{"compound": "a-InGaZnO (In:Ga:Zn = 1:1:2)", "system": "Zn atom (bonded to 4 O at 1.87 to 2.09 Å), pristine, quenched model 4", "method": "HSE06 on r2SCAN geometries", "remark": "such values missed their lab check; a learned potential made the glass", "⁶⁷Zn quadrupolar coupling constant C_Q [MHz]": -34.5}
{"compound": "(111) SrTiO3/CaTiO3 perovskite SL", "system": "1 and 1 cation planes in turn, stress-free, space group Pmn21", "method": "GGA-PBEsol", "remark": "not checked against measurements", "lowest Γ-point optical phonon frequency (40-atom cell, no LO-TO splitting) [1/cm]": 40, "highest Γ-point optical phonon frequency (40-atom cell, without LO-TO splitting) [1/cm]": 806}
{"compound": "aluminum nitride (AlN)", "system": "Ni_i migration, path: the lowest for long-range travel within one plane, charge 0", "method": "r²SCAN", "remark": "not checked against measurements", "migration energy Em at ΔV/V0 = -1.5% (hydrostatic) [eV]": 0.973, "migration energy Em at ΔV/V0 = +1.5% (hydrostatic) [eV]": 0.929, "migration barrier Em (ε_biaxial = -2%, (001) plane) [eV]": 0.923, "migration barrier Em (ε_biaxial = +2%, (001) plane) [eV]": 0.916, "Em under [100] uniaxial stress at -1% strain (most favourable orientation) [eV]": 0.930, "Em under [100] uniaxial stress at +1% strain (most favourable orientation) [eV]": 0.923}
{"compound": "pre-reaction complex of the gas-phase insertion TaCl5 + SiCl2 → Ta(SiCl3)Cl4", "system": "in the singlet electronic state", "method": "ωB97M-V//ωB97X-D3(BJ)", "remark": "not checked against measurements", "ΔH_298 with respect to the isolated reactants [kJ mol⁻¹]": -50.3}
{"compound": "reaction OH* → H* + O* on Si-terminated tetragonal MoSi2(112) precovered with 12.1 O per nm²", "system": "lateral cell area: 1.24 nm²", "method": "RPBE//rev-vdW-DF2", "remark": "the surface itself rearranges; the layer rearranges into a higher form than its reference, and a lower one may exist; the layer has a lower arrangement that the search missed; the barrier may be too high, as the path starts above the reactants' lowest state; may include a further rebuilding of the surface", "Ea from the adsorbed reactant [eV]": 2.01, "reverse activation barrier from the separately adsorbed products [eV]": 1.25}
{"compound": "the gas-phase dissociative ionization e⁻ + AlPhCl → AlCl + Ph⁺ + 2 e⁻", "method": "ωB97M-V//ωB97X-D3(BJ)", "remark": "not checked against measurements", "thermochemical onset at 0 K [eV]": 9.82}
{"compound": "a free-standing (011) film of 8 cation layers cut from monoclinic (P21/c) Hf0.5Zr0.5O2", "system": "Hf and Zr in alternate planes, with 3 × (O replaced by 2 F) on each face per 38 Å² cell", "method": "r2SCAN+rVV10", "remark": "not checked against measurements", "effective CN in cation plane 7, counted from the surface of higher vacuum energy": 6.8, "effective CN in cation plane 8, counted from the surface of higher vacuum energy": 5.9}
{"compound": "the aqueous equilibrium [RuF(OH)(H2O)4]²⁺ + HF ⇌ [RuF2(H2O)4]²⁺ + H2O", "method": "PBE0-D3(BJ)/SMD//B3LYP-D4 with no outer waters", "remark": "not checked against measurements, and ωB97M-V/SMD's mean absolute error on binding constants is 8.1 log units", "log Keq at 25 °C": 0.1}
{"compound": "(2×1) reconstruction of clean Si(001)", "system": "band of the Si-H stretch of SiH bonded to Ge and two Si (one mode per cell) at the reacting site after the step SiH3CH3(g) → SiH2CH3* + H* (at the two atoms of one dimer (bare Si and bare Ge)), A_cell = 2.4 nm²", "method": "GGA-PBEsol", "remark": "the product may have lower forms", "harmonic frequency [1/cm]": 2089}
{"compound": "Cr (single atom) / free-standing pristine 1L 1T-HfS2", "method": "r2SCAN+rVV10", "remark": "this method missed its lab check; may not be converged", "transition-state energy relative to the isolated atom, for passage through the sheet [eV]": 1.00, "ETS for penetration vs. bulk Cr [eV]": 4.75}
{"compound": "gaseous AlMe2Br", "system": "name: bromodimethylaluminium", "method": "ωB97M-V//ωB97X-D3(BJ)", "vertical ionization potential [eV]": 9.98, "adiabatic ionization energy [eV]": 9.44}
{"compound": "methylated amorphous SiO2 (a model of SiOCH), with 2.8 Si-CH3 and 1.4 OH per nm², carrying the product of O-H* + RuCp2 → O-Ru(C5H5)* + CpH", "system": "reaction Ru(C5H5)* + H2 → RuH* + CpH, slab cell with a surface area of 1.45 nm²", "method": "rev-vdW-DF2//r2SCAN+rVV10", "remark": "not checked against measurements; a lower path may exist; a spin crossing wasn't calculated; its electronic state is in doubt; one patch of a glass that a learned potential made; the slab may have a lower form", "activation energy from the adsorbed state [eV]": 1.40, "transition-state energy referenced to the reactants at infinite separation [eV]": 1.00}